{"formula": "HfS", "sg": "I41md", "xc": "MS1", "calculated band gap [eV]": 0.2}
{"formula": "CaLaPTe", "sg": "R3m", "xc": "LAK", "calculated band gap [eV]": 1.3}
{"formula": "YPd7", "sg": "Fm-3m", "xc": "HSE12", "electronic DOS in a window of about ±0.2 eV centered on the Fermi energy [states/eV per atom]": 0.583}
{"formula": "ScSbGa2O6", "sg": "Pcc2", "xc": "HSE06 hybrid DFT", "remark": "doubtful: the cell and its end members may not have kept one structure", "energy of mixing ΔE_mix (reference states: ScGaO3 and SbGaO3, both in space group Pcca) [meV atom⁻¹]": 21.01}
{"formula": "Sr2CdSi", "sg": "Amm2", "case": "on the lattice of Sr2InSi", "xc": "DFT-LDA", "electronic DOS in a window of about ±0.2 eV centered on the Fermi energy [states/eV per atom]": 0.742, "mean Fermi velocity ⟨vF⟩ [10⁵ m/s]": 2.059}
{"formula": "Ga5AlN6", "sg": "Cmmm", "case": "+2% biaxial strain in the (001) plane, other dimensions held", "xc": "DFT (PBEsol)", "remark": "doubtful", "εs": 77}
{"formula": "ZrC", "sg": "P6/mmm", "xc": "MACE-MPA-0 (machine-learned potential)", "formation energy [eV per atom]": -0.2, "observed": "ZrC (Fm-3m): formation enthalpy = -44.1 kcal/mol (298 K)"}
{"formula": "KBaOH", "sg": "P4/nmm", "xc": "rMGGAC", "effective mass of electrons [m_0]": 0.60}
{"formula": "CdHfO3", "sg": "R-3", "case": "+2.4% biaxial strain in (10-10), no Poisson relaxation", "xc": "r²SCAN50", "calculated min. direct gap [eV]": 7.697}
{"formula": "BaCu2As2", "sg": "P4/mmm", "xc": "HSE06 hybrid DFT", "calculated band gap [eV]": 0.0}
{"formula": "Ca2Ge3O8", "sg": "C2/m", "xc": "SevenNet-0 (machine-learned potential)", "formation energy [eV per atom]": -2.2}
{"formula": "SrMg2P2", "sg": "P-3m1", "xc": "DFT (PBEsol)", "remark": "without LO-TO splitting", "top zone-centre optical mode [1/cm]": 312}